BaAuZn<sub>2</sub>Si (#107) was studied in vdW-DF3-opt2, where its average volume per atom equals 21.2 Å³/atom.

ScPtCuIn (F-43m) was studied in DFT (PBEsol), where its average volume per atom equals 16.6 Å³/atom.

Within r2SCAN meta-GGA, CdSiF<sub>6</sub> (#148) (biaxially strained by +1% in the (10-10) plane) is found to have an average volume per atom of 12.4 Å³/atom.

Within r²SCAN+rVV10+SOC, SrCaF<sub>4</sub> (#141) is found to have an average volume per atom of 14.6 Å³/atom.

Within DFT (PBEsol), TaMnIrAl (#216) ([111] axis strained uniaxially by +0.75%) is found to have an average volume per atom of 14.0 Å³/atom.

Within PET-MAD-S 1.6+D3(BJ) (machine-learned potential), Rb<sub>2</sub>AuH<sub>5</sub> (#107) (biaxially strained by +1.2% in the (001) plane) is found to have an average volume per atom of 18.7 Å³/atom.

BaCa<sub>3</sub>Sn<sub>8</sub> (#155) was studied in PET-MAD-S 1.6 (machine-learned potential), where its average volume per atom equals 33.5 Å³/atom.

Within EAM (force field), WPt (P-1) (remark: doubtful) is found to have an average volume per atom of 16.5 Å³/atom.

Within HSE06 hybrid DFT, Sr<sub>2</sub>Ru<sub>4</sub>Ge<sub>2</sub>AsP (#38) (biaxially strained by +2% in the (100) plane) is found to have an average volume per atom of 19.3 Å³/atom.

Within DFT (PBEsol), TaW<sub>3</sub>N<sub>4</sub> (#35) is found to have an average volume per atom of 10.2 Å³/atom.

AlB<sub>3</sub>P<sub>2</sub>As<sub>2</sub> (#156) (biaxially strained by -2% in the (0001) plane) was studied in HSEsol, where its average volume per atom equals 13.9 Å³/atom.

Nb9Fe2Ru (C2/m) (+2% biaxial strain in the (001) plane) was studied in r²SCAN+SOC, where its average volume per atom equals 16.5 Å³/atom.

CdHg<sub>3</sub>ZnS<sub>5</sub> (#160) was studied in MS1, where its average volume per atom equals 24.8 Å³/atom.

MgZnO<sub>2</sub> (#160) (under an applied pressure of 10 GPa) was studied in PET-MAD-S 1.6+D3(BJ) (machine-learned potential), where its average volume per atom equals 11.0 Å³/atom.

ZrTe<sub>2</sub> (#166) ([11-20] axis strained uniaxially by +2.4%) was studied in vdW-DF3-opt2, where its average volume per atom equals 31.4 Å³/atom.

Mg<sub>7</sub>ZnO<sub>8</sub> (#166) was studied in DFT (PBEsol), where its average volume per atom equals 9.4 Å³/atom.

BaCaRh<sub>2</sub>Ge<sub>2</sub> (#99) was studied in r2SCAN meta-GGA, where its average volume per atom equals 24.6 Å³/atom.

Zr<sub>3</sub>Ga (#194) was studied in HSE06 hybrid DFT, where its average volume per atom equals 20.7 Å³/atom.

SiGe (#146) was studied in DFT (PBEsol), where its average volume per atom equals 19.2 Å³/atom.

Sn2Si2Ge (R3m) (-0.8% uniaxial strain along [0001]) was studied in GFN1-xTB (tight binding), where its average volume per atom equals 26.4 Å³/atom.

Within DFT (PBEsol), Zn₃SSeTe (Cm, No. 8) is found to have an average volume per atom of 22.9 Å³/atom.

Ba2Cu3AgO4 (C2/m) (+2% uniaxial strain along [010]) was studied in PET-OMAD-S (machine-learned potential), where its average volume per atom equals 16.8 Å³/atom.

CaThIBr<sub>5</sub> (#1) was studied in HSE06+D3(BJ), where its average volume per atom equals 35.6 Å³/atom.

Within DFT (PBEsol), ZrMoN (#129) ([110] axis strained uniaxially by +0.5%) is found to have an average volume per atom of 13.2 Å³/atom.